Calculated properties

Q: What does DFT-r2SCAN give for Pa3Tc2RhSn3 [P-62m]?
A: The bulk modulus K is 151 GPa.

Task: estimate the DFT-r2SCAN result for CaRu2H6 [Pnma].
Answer: bulk modulus K 109 GPa